Calculated properties

Calculations on Ni2Fe3Nb(PO4)6 (R3) with r2SCAN+U (remark: the magnetic order is undecided) yield a magnetization M of 0.03 Bohr magnetons per atom. Calculations on a (001)-oriented surface of Y₂IrSi (yttrium iridium silicide) (Amm2) with r²SCAN yield a γ_surf of 1.04 J/m^2. Calculations on YAgSe₂ (yttrium silver selenide) (P2₁2₁2₁) with r2SCAN+rVV10 yield a modulus of rigidity of 25 GPa and a tensile modulus of 66 GPa. With r²SCAN, we obtain for Ba₂Ni₅Ge₄ (barium nickel germanide) (C2/m) a density ρ of 6.78 g/cm3, an energy relative to the most stable decomposition products of 2 meV atom⁻¹, a cohesion energy of 4.37 eV per atom and a N(EF) of 0.60 per eV per atom. Calculations on Cs₃LaI₆ (cesium lanthanum iodide) (P4₂/m) with an estimate of Ce³⁺'s light (r2SCAN+U ΔSCF and a learned potential's force constants) yield an estimated Stokes shift of the Ce³⁺ emission of 0.09 eV and a predicted full width at half maximum of each of the two Ce³⁺ emission sub-bands at room temperature of 116 meV. Calculations on La₄O₄S₃ (Amm2) with r2SCAN+rVV10 yield a hydrogenic donor ionization energy ED of 53.9 meV, an effective Bohr radius of a hydrogenic donor of 7.8 Å and a static permittivity εs in the screened Coulomb potential of a point charge of 16.8. With HSE, we obtain for Ba3TiS5 (I4/mcm) a theoretical energy band gap of 2.26 eV. With r2SCAN+rVV10, we obtain for Y₂GaSe (yttrium gallium selenide) (P6₃/mmc) a modulus of rigidity of 37 GPa and a tensile modulus of 95 GPa.